indium gallium zinc oxide (space group P2/m), V_O center, Ga and Zn ordered in rows, charge 0, on the O site with 2 Ga at 1.88 to 2.15 Å and 2 Zn at 1.97 Å, atom: O with 2 Ga at 1.86 to 1.92 Å and 2 Zn at 2.01 to 2.28 Å, 2.6 Å from the defect; HSE06 ΔSCF on r2SCAN geometries (remark: such values missed their lab check); ΔE_B(O 1s) relative to the same site in the perfect lattice 0.24 eV; O 1s XPS chemical shift vs. the mean of all oxygen sites in the defect-free crystal 0.52 eV